Computed values

[r2SCAN+rVV10] orthorhombic Ga3PAsSb (space group Imm2): electron effective mass m* = 0.07 mₑ